* a single Au adatom on monolayer 1T-HfSe2: transition-state theory on PBEsol with r2SCAN+rVV10's prefactor (remark: the same calculation in r2SCAN+rVV10 missed its lab check on barriers) adatom hop rate per path along the easy diffusion direction at 25 °C 7e+07 s⁻¹, adatom hop rate per path along the easy diffusion direction at 100 °C 5.6e+08 s⁻¹, adatom hop rate per path along the easy diffusion direction at 250 °C 6.2e+09 s⁻¹, adatom hop rate per path along the easy diffusion direction at 400 °C 2.3e+10 s⁻¹
* a single Pd adatom on Rh(111): transition-state theory on r2SCAN+rVV10 with PBEsol's prefactor (remark: this method missed its lab check on barriers; the slab's magnetism may be an artefact) adatom hop rate per path along the easy diffusion direction at 25 °C 9.7e+09 s⁻¹, adatom hop rate per path along the easy diffusion direction at 100 °C 2.7e+10 s⁻¹
* lone H adatom on bare wurtzite ZnO(10-10): transition-state theory on PBEsol with r2SCAN+rVV10's prefactor (remark: the same calculation in r2SCAN+rVV10 missed its lab check on barriers) adatom hop rate per path along the easy diffusion direction at 25 °C 0.00061 s⁻¹, adatom hop rate per path along the easy diffusion direction at 100 °C 1.2 s⁻¹, adatom hop rate per path along the easy diffusion direction at 250 °C 6400 s⁻¹, adatom hop rate per path along the easy diffusion direction at 400 °C 770000 s⁻¹
* a single O adatom on V(110): transition-state theory on RPBE with PBEsol's prefactor (remark: the same calculation in r2SCAN+rVV10 missed its lab check on barriers; the slab's magnetism may be an artefact) adatom hop rate per path along the easy diffusion direction at 25 °C 38000 s⁻¹, adatom hop rate per path along the easy diffusion direction at 100 °C 1.8e+06 s⁻¹, adatom hop rate per path along the easy diffusion direction at 250 °C 1.4e+08 s⁻¹, adatom hop rate per path along the easy diffusion direction at 400 °C 1.6e+09 s⁻¹
* adsorbed Ru monomer on compressively strained Au(111) (3%, biaxial): transition-state theory on PBEsol with r2SCAN+rVV10's prefactor (remark: not checked against measurements; only a scale, as the barrier is under 3 kT) adatom hop rate per path along the easy diffusion direction at 25 °C 2.9e+11 s⁻¹, adatom hop rate per path along the easy diffusion direction at 100 °C 4.6e+11 s⁻¹, adatom hop rate per path along the easy diffusion direction at 250 °C 7.8e+11 s⁻¹, adatom hop rate per path along the easy diffusion direction at 400 °C 1e+12 s⁻¹
* single Na adatom on Si(100)-(2×1), with one OH and one H on each dimer, and every OH on the same side of the row: transition-state theory on r2SCAN+rVV10 (remark: this method missed its lab check on barriers; may depend on the cell and k-mesh) adatom hop rate per path along the easy diffusion direction at 25 °C 390000 s⁻¹, adatom hop rate per path along the easy diffusion direction at 100 °C 9.7e+06 s⁻¹, adatom hop rate per path along the easy diffusion direction at 250 °C 3.9e+08 s⁻¹, adatom hop rate per path along the easy diffusion direction at 400 °C 3e+09 s⁻¹
* one adsorbed Bi atom on an Zn(0001) substrate: transition-state theory on RPBE with r2SCAN+rVV10's prefactor (remark: the same calculation in r2SCAN+rVV10 missed its lab check on barriers; only a scale, as the barrier is under 3 kT) adatom hop rate per path along the easy diffusion direction at 250 °C 1.4e+11 s⁻¹, adatom hop rate per path along the easy diffusion direction at 400 °C 2.3e+11 s⁻¹
* lone Os adatom on the bare (010) face of NiSi (space group No. 62 in the Pnma setting, b shortest): transition-state theory on RPBE with r2SCAN+rVV10's prefactor (remark: the same calculation in r2SCAN+rVV10 missed its lab check on barriers; the thin slab distorts; the surface is metastable, as it has a lower form; the prefactor is assumed, and may be tenfold off) adatom hop rate per path along the easy diffusion direction at 25 °C 3.7e-13 s⁻¹, adatom hop rate per path along the easy diffusion direction at 100 °C 4.2e-08 s⁻¹, adatom hop rate per path along the easy diffusion direction at 250 °C 0.024 s⁻¹, adatom hop rate per path along the easy diffusion direction at 400 °C 37 s⁻¹
* a single Ag adatom on Os(0001): transition-state theory on PBEsol with r2SCAN+rVV10's prefactor (remark: the same calculation in r2SCAN+rVV10 missed its lab check on barriers) adatom hop rate per path along the easy diffusion direction at 25 °C 3.2e+10 s⁻¹
* one adsorbed Re atom on an Ni(100) substrate: transition-state theory on RPBE (remark: the same calculation in r2SCAN+rVV10 missed its lab check on barriers; the adatom is metastable, as it's lower once it enters or rearranges the surface) adatom hop rate per path along the easy diffusion direction at 25 °C 1.1e-07 s⁻¹, adatom hop rate per path along the easy diffusion direction at 100 °C 0.00096 s⁻¹, adatom hop rate per path along the easy diffusion direction at 250 °C 29 s⁻¹, adatom hop rate per path along the easy diffusion direction at 400 °C 8900 s⁻¹
* one adsorbed Zr atom on an Al(111) substrate: transition-state theory on PBEsol with r2SCAN+rVV10's prefactor (remark: the same calculation in r2SCAN+rVV10 missed its lab check on barriers) adatom hop rate per path along the easy diffusion direction at 25 °C 6.8e+09 s⁻¹, adatom hop rate per path along the easy diffusion direction at 100 °C 2e+10 s⁻¹, adatom hop rate per path along the easy diffusion direction at 250 °C 7e+10 s⁻¹
* Al adatom on single-layer 1T-HfS2: transition-state theory on PBEsol with r2SCAN+rVV10's prefactor (remark: the same calculation in r2SCAN+rVV10 missed its lab check on barriers) adatom hop rate per path along the easy diffusion direction at 25 °C 4.3e+08 s⁻¹, adatom hop rate per path along the easy diffusion direction at 100 °C 2.6e+09 s⁻¹, adatom hop rate per path along the easy diffusion direction at 250 °C 2e+10 s⁻¹, adatom hop rate per path along the easy diffusion direction at 400 °C 6.1e+10 s⁻¹